Task: estimate the mBEEF result for Ga2 Pd1 Sr1 (11-20) [#166] (8.6 Å thin film).
Answer: workfunction 3.5 eV

Q: What does vdW-DF-cx give for the (0001) surface of Ba3Sr3Ca [P63/m] (13.7 Å film) (remark: doubtful)?
A: The workfunction is 0.8 eV.

Q: What does DFT (PBEsol) give for Co2 Ga3 Ti3 (10-10) [#189] (17.1 Å thin film)?
A: The workfunction is 4.1 eV.

Task: estimate the DFT (r2SCAN) result for Cu1 Ni1 Si1 Sr1 (11-20) [#160] (10.1 Å thin film).
Answer: workfunction 3.3 eV

Task: estimate the hybrid DFT (HSE06) result for a Bi dopant on a Sb site in a sheet of Sb1 Se2 (site fraction 1/12).
Answer: workfunction 5.5 eV

Q: What does WC give for a (11-20) slab of In1 Mg1 Zn1 (~9 Å thick, outermost In replaced by Sn)?
A: The workfunction is 3.9 eV.

Q: What does DFT (PBEsol) give for O6 Si2 V1 (001) [#15] (10.0 Å thin film)?
A: The workfunction is 7.1 eV.

Task: estimate the DFT (PBEsol) result for Nb7 Ru1 (100) [#139] (4.6 Å thin film).
Answer: workfunction 4.4 eV

Task: estimate the DFT (PBEsol) result for Fe1 Pt6 V2 (10-10) [#189] (6.4 Å thin film) (remark: not the ground state; doubtful: the cells may be in different spin or electronic states, so their differences needn't come from the stated change).
Answer: workfunction 5.1 eV

Q: What does DFT (r2SCAN) give for the (11-20) surface of PtB [P-3m1] (6.1 Å film)?
A: The workfunction is 5.0 eV.

Task: estimate the DFT (LDA) result for a freestanding sheet of Hf2 S4 Se2 Ta1 [#12] (N = 4 layers).
Answer: workfunction 5.5 eV

Task: estimate the WC result for As1 Pd2 Te1 (11-20) [#187] (7.9 Å thin film).
Answer: workfunction 4.7 eV